DFT results

* Mg<sub>2</sub>Sn<sub>2</sub>As<sub>3</sub>P in C2, #5: r²SCAN, without spin-orbit coupling, over all directions mean electron effective mass 0.12 m_e